Calculated properties

With DFT-r2SCAN, we obtain for WGaSi (space group P4/nmm) a ΔE_f of 0.04 eV atom⁻¹. With r2SCAN+rVV10, we obtain for YAu₂InSe₅ (space group P6₃/mmc) a ΔE_f of -0.56 eV atom⁻¹. Calculations on FrRbPa₂Te₆ (space group Fm3̄m) with r2SCAN+rVV10 yield a ΔE_f of -1.10 eV atom⁻¹. Calculations on PrTh₃ (space group Pm3̄m) with DFT-r2SCAN yield a ΔE_f of 0.07 eV atom⁻¹. With DFT-r2SCAN, we obtain for Si₂B₂O₇ (space group C2) (ISPIN = 1) a ΔE_f of -2.50 eV atom⁻¹. Calculations on FeSc₂Te₄ (space group C2/m) with r2SCAN+rVV10 yield a ΔE_f of -1.02 eV atom⁻¹. Calculations on PtOF2 (space group P21/c) with r2SCAN+rVV10 yield a ΔE_f of -1.16 eV atom⁻¹. Calculations on CaSc₂Si₂ (space group Pnma) (ISPIN = 1) with DFT-r2SCAN yield a ΔE_f of -0.55 eV atom⁻¹. Calculations on Ba₃YInSb₄ (space group P2₁2₁2₁) with DFT-r2SCAN yield a ΔE_f of -1.12 eV atom⁻¹. Calculations on Mn₂GeSe₅ (space group P3̄) with r2SCAN+rVV10 yield a ΔE_f of -0.57 eV atom⁻¹. Measurements on AgF2 (distorted rutile type) find a formation enthalpy of -365 kJ/mol, or -1.26 eV/atom. With DFT-r2SCAN, we obtain for AgF₂ (space group Immm) a ΔE_f of -1.28 eV atom⁻¹. With r2SCAN+rVV10, we obtain for MgB₂C₂ (space group Pnnm) a ΔE_f of -0.23 eV atom⁻¹.